Mg4Ga2Sn3 in P-1 | r2SCAN meta-GGA | shortest Mg–Sn bond length 2.90 angstrom | shortest Mg–Ga bond length 3.00 angstrom
K4Ce3ZrS8 in R-3m | r²SCAN+rVV10 | heat of formation -2.02 eV atom⁻¹